Calculated properties

| Compound | Space group | Functional | Direct absorption onset at α = 1 μm⁻¹ [eV] | Calculated onset energy in excess of the band gap Eg [eV] | Direct absorption onset at α = 10 μm⁻¹ [eV] | Absorption coefficient at 589 nm from direct transitions [per μm] | Maximum theoretical PV efficiency for a 0.5-micrometer-thick absorber (direct absorption only) [%] |
|---|---|---|---|---|---|---|---|
| CaVP2O7 | P-1 | r2SCAN+U shifted to the HSE06 gap | 4.70 | 0.47 | 8.16 | 0.00 | 0.0 |
| TlLaSiS4 | P21 | r2SCAN+rVV10 shifted to the HSE06 gap | 3.70 | 0.27 | 4.18 | 0.00 | 0.7 |
| SnSbF5 | Cc | r2SCAN shifted to the HSE06 gap | 5.05 | 0.31 | 5.14 | 0.00 | 0.0 |
| C14H12Br2N2Pb | C2/c | r2SCAN+rVV10 shifted to the HSE06 gap | 3.34 | 0.19 | 3.87 | 0.00 | 2.1 |
| K2Mg2O3 | P21/c | r2SCAN shifted to the HSE06 gap | 4.91 | 0.29 | 5.69 | 0.00 | 0.0 |
| TlCaVO4 | P21/m | r2SCAN+rVV10 shifted to the HSE06 gap | 5.07 | 0.25 | 5.29 | 0.00 | 0.0 |
| Cu2PdF6 | C2/c | r2SCAN shifted to the HSE06 gap | 2.97 | 0.03 | 3.04 | 0.00 | 5.0 |
| KTlCdF6 | P312 | r2SCAN shifted to the HSE06 gap | 5.67 | 0.54 | 6.20 | 0.00 | 0.0 |